First-principles data

When BaLaGaO4 (space group P212121) is calculated with r²SCAN, the r2SCAN phonon thermal conductivity κ_ph in the direction of best heat conduction at 300 K is 2.07 W/(m K). We ran G0W0 from r2SCAN on Pd₄Cu (space group I4/mmm, No. 139) and found that its G0W0 electron lifetime at 2 eV is 7.4 fs, its inelastic mean free path (IMFP) of 2 eV electrons from G₀W₀ is 8.6 nm, its inelastic mean free path (IMFP) of 5 eV electrons from G₀W₀ is 2.78 nm, its G0W0 hole lifetime at 2 eV is 1.7 fs and its inelastic scattering length of holes at 2 eV in the G0W0 approximation is 0.5 nm. We ran r2SCAN+U on orthorhombic yttrium cobaltite and found that its crystal density is 6.35 g cm⁻³. We ran r2SCAN+rVV10 on ScCuIn₂ (space group I4/mmm, No. 139) and found that its shear modulus is 46 GPa and its Young's modulus E is 118 GPa. When aluminum monotelluride (space group P6₃/mmc, No. 194) is calculated with r²SCAN, the high-frequency dielectric constant ε_∞ (r2SCAN) is 7.05. We ran r2SCAN+rVV10 on CaY2Pd3Al3 (space group Amm2) and found that its formation energy is -0.81 eV/atom. We ran Boltzmann equation in r2SCAN on AgMg₂InS₄ (space group Pmn2₁, No. 31) (temperature: 300) and found that its orientation-averaged phonon thermal conductivity at 300 K from r²SCAN Boltzmann transport calculations is 2.47 W/(m K), its lowest directional κ_L at 300 K (r2SCAN) is 2.07 W/(m K), its r2SCAN anisotropy ratio (max/min) of the lattice thermal conductivity κ_L at 300 K is 1.43, its mean phonon Γ/ω (r2SCAN, 300 K) is 2.3 % and its off-diagonal fraction κ_OD/κ_L at 300 K (BTE, r2SCAN) is 5.83 %. We ran r2SCAN's bands fitted to HSE06's (with spin-orbit coupling) on AgBe2AlTe4 (space group I-42m) and found that its HSE06+SOC band gap of the bands used is 2.08 eV.